Computed values

[PBEsol on r2SCAN+rVV10 geometries] freestanding (100)-oriented ZrO₂ thin film 6 cation layers thick, cut from the ferroelectric orthorhombic Pca2_1 phase, polar axis c, 1×2 cell, bare, doped with 1 Ti for Zr per 51 Å² cell, dopants in the middle layers (remark: not checked against measurements; includes the doped film's leaving its phase): E_sol vs. TiO₂ (rutile, consumed) and ZrO₂ (monoclinic, released) = -0.417 eV per Ti, absolute change on doping in the vacuum-level difference between the two faces = 0.05 eV
[PBEsol on r2SCAN+rVV10 geometries] a free-standing (001) film of 6 cation layers cut from monoclinic (P21/c) HfO2, 2×1 cell, bare, doped with 1 Ti for Hf per 53 Å² cell, dopants in the outermost cation layer (remark: not checked against measurements): E_sol vs. TiO₂ (rutile, consumed) and HfO₂ (monoclinic, released) = -0.316 eV per Ti, ΔE_vac(doped) − ΔE_vac(undoped) with ΔE_vac taken as dopant-side face minus far face = 0.02 eV